Simulation summary

rock-salt europium sulphide was studied in r2SCAN+rVV10, where its wavelength (dip in reflectance) equals 570 nm and its reflectance (dip in reflectance) equals 13 %.

ordered Ba0.5Sr0.5Ag (#225) was studied in r2SCAN, where its wavelength (dip in reflectance) equals 670 nm and its reflectance (dip in reflectance) equals 30 %.